When BaCa2MgSi2O8 (P-3) is calculated with evGW0@PBEsol, the calculated widest gap near the Fermi level is 7.591 eV and the calculated gap between filled and empty levels is 7.591 eV.
We ran DFT (r2SCAN) on In3P2As(100) (Pmn2_1, no. 31) (4.2 Å thick layer) and found that its ionization energy is 5.5 eV.
When Pt3Ni7 (Pmm2) is calculated with DFT (r2SCAN), the density of states within about 0.4 eV of the Fermi level is 1.117 states/eV per atom, the spin polarisation near the Fermi level is -63.04 % and the largest spin moment on one atom is 0.843 μB.
We ran DFT (r2SCAN) on neutral lithium at an interstitial site in ordered ScP0.5As0.5 (R-3m, no. 166) (28-atom host supercell) and found that its largest shift of a host atom is 0.184 Å.
We ran vdW-DF2 on ScGaAl2O6(10-10) (P-3m1, no. 164) (10.9 Å thick layer) and found that its electron affinity is 3.9 eV.
We ran DFT (PBEsol) on an aluminum-on-niobium substitution in potassium niobium oxide (KNbO3) (Pm, no. 6) (substituted fraction x = 1/8) and found that its substitution energy is 4.5 eV.
We ran DFT (PBEsol) on Pd substituting for Rh in NbRh (P4/mmm) (12.5% Pd) and found that its density of states within about 0.4 eV of the Fermi level is 0.825 states/eV per atom.
We ran DFT (r2SCAN) on MnFe3Co2(010) (Cmmm, no. 65) (11.9 Å thick layer) and found that its net moment is 2.5 μB/atom.
We ran DFT (r2SCAN) on the (11-20) surface of Au6CuSn12 (R-3) (12.1 Å film) and found that its mean distance to the nearest neighbour is 2.704 Å, its distance between the film's outermost nuclei is 10.26 Å and its shortest distance between two atoms is 2.597 Å.
We ran MGGAC on WPt2Ni(100) (I4/mmm, no. 139) (9.5 Å thick layer) and found that its work function is 5.4 eV.
When K2TlFeO4 (I-4, no. 82) is calculated with LDA+U (remark: not the ground state), the largest spin moment on one atom is 4.086 μB.
When an indium-on-zinc substitution in AuCu2Zn (P4/mmm, no. 123) (substituted fraction x = 1/8) is calculated with r²SCAN+SOC, the substitution energy is 0.4 eV.